Computed values

formula  functional  remark  result
tetragonal iridium oxide (100)/orthorhombic calcium stannate (100)  r2SCAN+rVV10  this method failed a lab check: work of separation  W_sep 3.11 J/m²
cubic sodium (100)/rhombohedral KPrTe2 (10-14)  r2SCAN+rVV10  this method failed a lab check: work of separation  W_sep 0.34 J/m²
Im-3m W(110) on Pm-3m Fe4N(110)  r2SCAN+rVV10  -  W_sep 5.07 J/m²; shortest interfacial contact distance 2.46 Å; ΔΦ (film relative to the substrate) 1.05 eV
monoclinic titanium monoxide (20-1)/orthorhombic calcium metaborate (101)  r2SCAN+rVV10  this method failed a lab check: work of separation  W_sep 1.31 J/m²
film of lead (111) on tungsten monoboride (112)  r2SCAN+rVV10  -  W_sep 1.46 J/m²; Wad (capped at 2γ_metal) 0.93 J/m²; contact angle 0 deg; interfacial separation 2.30 Å
cubic dysprosium dihydride (110)/cubic gadolinium oxide (110)  r2SCAN+rVV10  this method failed a lab check: work of separation  W_sep 2.47 J/m²
Pt3Sn(111) on ZrO2(210) (polar orthorhombic hafnia structure)  r2SCAN+rVV10  this method failed a lab check: a work of adhesion's change between two substrates  W_sep 1.28 J/m²; Wad (capped at 2γ_metal) 1.28 J/m²; contact angle 105 deg
cubic barium selenide (100)/cubic indium antimonide (100)  r2SCAN+rVV10  -  W_sep 0.57 J/m²; shortest interfacial contact distance 2.77 Å; interfacial dipole -1.39 eV
I4/mmm NbPd3(001) on I-4 Hg2GeSe4(001)  r2SCAN+rVV10  this method failed a lab check: work of separation  W_sep 2.87 J/m²
cubic TmIn3 (100)/tetragonal magnesium fluoride (100)  r2SCAN+rVV10  this method failed a lab check: work of separation  W_sep 0.98 J/m²
Fm-3m ErAs(100) on Pm-3m ScRh3(100)  r2SCAN+rVV10  -  W_sep 3.92 J/m²; shortest interfacial contact distance 2.55 Å; ΔΦ (film relative to the substrate) -0.86 eV
cubic TbHg (100)/cubic vanadium nitride (100)  r2SCAN+rVV10  -  W_sep 2.64 J/m²; shortest interfacial contact distance 2.28 Å; ΔΦ (film relative to the substrate) -0.26 eV